r2SCAN+rVV10 predicts that the (10-10) surface of RhGe4 (space group P3121) (8.9 Å film) has a density of states N(E) averaged over approximately EF ± 0.2 eV of 0.307 states/eV per atom.
PBEsol gives Fr2RbSb (space group P63/mmc) a density of states N(E) averaged over approximately EF ± 0.2 eV of 0.486 states/eV per atom, a modulus of rigidity (Hill average) of 4.92 GPa, a Hill-averaged Young's modulus of 12.77 GPa, an elastic constant C11 of 17.62 GPa, an elastic constant C12 of 9.00 GPa and an elastic constant C13 of 5.07 GPa.
r2SCAN+SOC gives the (11-20) face of La3P2 (space group R-3m) (6.2 Å film) a density of states N(E) averaged over approximately EF ± 0.2 eV of 0.966 states/eV per atom.
HSE06 gives the (101) face of BaScAs (space group P4/nmm) (7.9 Å film) a density of states N(E) averaged over approximately EF ± 0.2 eV of 0.803 states/eV per atom.
r²SCAN predicts that the (001) face of Au5Sn4 (space group I4/m) (6.1 Å film) (remark: doubtful: the k-mesh, or the interpolation on it, may be too coarse) has a density of states N(E) averaged over approximately EF ± 0.2 eV of 0.318 states/eV per atom.
WC predicts that V3Al (space group Cmmm) has a density of states N(E) averaged over approximately EF ± 0.2 eV of 1.262 states/eV per atom and a Fermi-surface average of vF of 2.662 10⁵ m/s.
r²SCAN predicts that the (010) face of Ag7Cu3 (space group Amm2) (7.9 Å film) has a density of states N(E) averaged over approximately EF ± 0.2 eV of 0.255 states/eV per atom.
r²SCAN predicts that the (100) face of Zr6AuAg (space group I4/mmm) (4.5 Å film) has a density of states N(E) averaged over approximately EF ± 0.2 eV of 1.089 states/eV per atom.
SOGGA predicts that the (001) surface of NiSe2 (space group I41/amd) (9.7 Å film) has a density of states N(E) averaged over approximately EF ± 0.2 eV of 0.553 states/eV per atom.
r²SCAN gives the (11-20) face of Ba2PdAu6Si (space group R-3m) (9.9 Å film) a density of states N(E) averaged over approximately EF ± 0.2 eV of 0.253 states/eV per atom.
r2SCAN+SOC predicts that BaCuSi (space group P-6m2) has a density of states N(E) averaged over approximately EF ± 0.2 eV of 0.714 states/eV per atom and a Fermi-surface average of vF of 3.996 10⁵ m/s.
PBEsol predicts that a (101) film of AuCu8 (about 10 Å thick ({311} on the underlying cubic axes)) has a density of states N(E) averaged over approximately EF ± 0.2 eV of 0.330 states/eV per atom.
r²SCAN gives the (010) face of Fe4Co4PtNi (space group Amm2) (7.2 Å film) a density of states N(E) averaged over approximately EF ± 0.2 eV of 0.749 states/eV per atom, a DOS spin polarization near EF of -62.73 % and a maximum local spin moment of 3.151 μ_B.
PBEsol predicts that a (110) film of TiCo2Si (about 8 Å thick, with Rh for the outermost Co) (remark: doubtful) has a density of states N(E) averaged over approximately EF ± 0.2 eV of 0.655 states/eV per atom and a maximum local spin moment of 0.634 μ_B.
LDA predicts that the (11-20) face of AlB2-type GdB2 (8.2 Å film) has a density of states N(E) averaged over approximately EF ± 0.2 eV of 0.455 states/eV per atom, a DOS spin polarization near EF of -18.76 % and a maximum local spin moment of 7.236 μ_B.
TM gives a sheet of Hf2NbSnS8 (space group P2/m) (1 layer) a density of states N(E) averaged over approximately EF ± 0.2 eV of 0.287 states/eV per atom.
PBEsol predicts that the (110) face of AgAl3 (space group P4/nmm) (8.1 Å film) has a density of states N(E) averaged over approximately EF ± 0.2 eV of 0.452 states/eV per atom.
r2SCAN+D3(BJ)-ATM predicts that TiTaNb2N4 (space group P4mm) has a density of states N(E) averaged over approximately EF ± 0.2 eV of 0.422 states/eV per atom.
LDA (VWN) predicts that the (100) face of IrRh2Zn (space group I4/mmm) (7.6 Å film) has a density of states N(E) averaged over approximately EF ± 0.2 eV of 1.147 states/eV per atom.
HSE06 gives the (100) face of BaAu2SnSb (space group I-4m2) (9.4 Å film) a density of states N(E) averaged over approximately EF ± 0.2 eV of 0.381 states/eV per atom.
LDA predicts that the (100) face of Ta2Nb4CN5 (space group C2/m) (5.6 Å film) has a density of states N(E) averaged over approximately EF ± 0.2 eV of 0.480 states/eV per atom.
LDA (VWN) gives the (111) face of CrRh3 (space group Pm-3m) (8.6 Å film) a density of states N(E) averaged over approximately EF ± 0.2 eV of 1.277 states/eV per atom, a DOS spin polarization near EF of 23.01 % and a maximum local spin moment of 2.567 μ_B.
HSE06 predicts that the (110) surface of MgLa2Al (space group P4/mmm) (10.7 Å film) (remark: doubtful: the cells may differ in a second way, such as a distortion that only some of them made, so their differences needn't come from the stated change) has a density of states N(E) averaged over approximately EF ± 0.2 eV of 0.930 states/eV per atom.
HSEsol predicts that the (110) face of rutile-type RuO2 (9.5 Å film) has a density of states N(E) averaged over approximately EF ± 0.2 eV of 0.469 states/eV per atom.